Calculated properties

the breaking of the Si-O bond in a cluster model of SiO₂, SiF₃-OSiH₃, on reaction with NH₂O⁻ in the aqueous phase (3 additional explicit H₂O, etchant at 1 mol L⁻¹, associative reaction path) was studied in LC-ωPBE-D3(BJ)/SMD//B3LYP-D4 (remark: this method missed its lab check), where its free energy of the pre-reaction complex with respect to the isolated reactants at 25 °C equals 48.1 kJ/mol, its G(first intermediate, adduct) − G(separated reactants) at 25 °C equals -48.3 kJ/mol, its Gibbs free energy of TS2 (Si–O bond formation with H transfer) relative to the separated reactants at 25 °C equals -27.1 kJ/mol, its ΔG(IM2) relative to isolated reactants (adduct, T = 25 °C) equals -89.6 kJ/mol, its Gibbs energy ΔG of the Si–N bond-breaking transition state TS3 at 25 °C referenced to infinitely separated reactants equals -53.1 kJ/mol and its Gibbs free energy of the third intermediate (adduct) relative to the separated reactants at 25 °C equals -84.6 kJ/mol.